Within GGA-PBE, Al3SbPAs (space group P3m1) is found to have a theoretical lowest direct band-gap energy E_dir of 0.576 eV.
Measurements on unstrained AlN (P63mc) find a band gap of 6.02 eV. aluminum nitride (+2.25% shear strain between [0001] and [1-100]) was studied in GW (G0W0 from PBE), where its theoretical lowest direct band-gap energy E_dir equals 5.763 eV.